First-principles data

Formula; Space group; System; Functional; Remark; Result; observed
rhombohedral AlScO3; R3c, No. 161; -; GLLB-SC; doubtful; electron effective mass 3.27 m_e; -
GeRuSe4; Cmmm; at 0.5 GPa; PBE; -; average volume per atom 22.4 A^3/atom; -
orthorhombic ordered Hf0.75Zr0.25Se2; Immm, No. 71; -; MACE-MPA-0 (machine-learned potential); -; heat of formation -1.18 eV/atom; -
MoWSe2Te2; -; sheet; PBEsol; -; conduction band minimum below the vacuum level 3.75 eV; -
VNbC2; P-6m2; -; r2SCAN; -; heat of formation -0.48 eV/atom; -
orthorhombic ZnMgCd2Te4; P222_1, No. 17; -; PBE+D3(BJ); -; theoretical lowest direct band-gap energy E_dir 1.249 eV; -
monoclinic Co2FeCrN4; Cm, No. 8; (001) biaxial strain, ε∥ = -1.5%, ε⊥ = 0; r2SCAN; -; "electronic DOS in a window of about ±0.2 eV centered on the Fermi energy 0.668 states/eV per atom; strain-induced change in total energy 8.359 meV per atom; mean biaxial stress (tension positive) -9.186 GPa"; -
cubic GaIn4CuS8; F-43m, No. 216; -2% (111) biaxial strain; PBE; -; average volume per atom 21.3 A^3/atom; -
monoclinic Mo3SSe4Te; Cm, No. 8; -; PBE+D3(BJ); -; "cell length a 12.96 angstrom; unit-cell edge length b 3.298 angstrom; lattice parameter c 9.971 angstrom; crystal density 7.005 g/cm³; mean distance to the closest neighbouring atom 2.504 angstrom; cell angle beta (conventional cell) 121.9 °"; -
NaCl-type NaH; -; -; PBE0@PBE; -; theoretical lowest direct band-gap energy E_dir 6.531 eV; -
trigonal Ge2Ga2Te5; P-3m1, No. 164; +1% (0001) biaxial strain; rev-vdW-DF2; -; perpendicular strain ε⊥ along the (0001) normal -1.281 %; -
hexagonal ordered MnSe0.5Te0.5; P-6m2, No. 187; under uniaxial strain of -3.6% in the [0001] direction; PBEsol; -; avg. transverse strain εT 1.210 %; -
SnTiFe2H2; Amm2; -; PBE; -; theoretical bandgap 0.00 eV; -
tetragonal IrLaP; I4_1md, No. 109; -2.25% (110) biaxial strain; PBEsol; -; theoretical bandgap 0.00 eV; unstrained IrLaP (I41md): band gap 0 eV (a metal, no gap)
rhombohedral Nb3ZrC4; R-3m, No. 166; -3% (0001) biaxial strain; PBE; -; perpendicular strain ε⊥ along the (0001) normal 2.053 %; -
orthorhombic Pb2Cs2Cl5Br; Cmmm, No. 65; -; PW91; -; reciprocal of the direction-averaged inverse hole effective mass 0.205 m_e; -
orthorhombic NbTaO5; Pmm2, No. 25; under +3.6% shear between [100] and [010]; LDA; -; "strain-induced change in total energy 0.824 meV per atom; shear component of the stress tensor 0.554 GPa"; -
monoclinic GaAlIn2O6; Cm, No. 8; -4.5% (100) biaxial strain; RPBE; -; theoretical bandgap 1.72 eV; -
tetragonal Sc4YN5; I4/m, No. 87; -; PBEsol; -; bulk modulus B0 200 GPa; -
tetragonal TiHfSr2O6; I4/m, No. 87; -; PBEsol; -; frequency of the lowest Γ-point optical mode (negative values denote imaginary frequencies) -26.46 cm⁻¹; -
monoclinic AlGa5P6; Cm, No. 8; +2% (001) biaxial strain; PBE; -; reciprocal of the direction-averaged inverse hole effective mass 0.235 m_e; -
rhombohedral Ga4TeSe2S; R3m, No. 160; +1.2% (0001) biaxial strain; PBE+D3(BJ); -; "cell length a 3.859 angstrom; lattice parameter c 47.24 angstrom; crystal density 4.878 g/cm³; mean distance to the closest neighbouring atom 2.477 angstrom; minimum distance from Ga to its nearest neighbors 2.427 angstrom; maximum first-shell bond length around gallium 2.618 angstrom"; -
monoclinic ordered Ge1.5Si1.5N4; C2, No. 5; +2.4% (010) biaxial strain; PBE; -; "maximum first-shell bond length around germanium 1.903 angstrom; perpendicular strain ε⊥ along the (010) normal -2.425 %"; -
cubic S; Pm-3m, No. 221; -; PBE; -; bulk modulus B0 85 GPa; S (orthorhombic, Fddd): bulk modulus 7.7 GPa